Task: estimate the r2SCAN+rVV10 result for the reaction O-AlH2(NEtMe2)* + H2O → O-AlH(OH)(NEtMe2)* + H2 (co-reactant's ligand exchange; following O-H* + AlH3(NEtMe2) → O-AlH2(NEtMe2)* + H2; the grafted Al is bonded to one O of the surface) on α-cristobalite SiO2(101) with 4.9 single silanols per nm² (1.63 nm² cell).
Answer: product bond length r(Al–O) for the newly formed bond 1.75 Å and product bond length r(H–O) for the newly formed bond 1.00 Å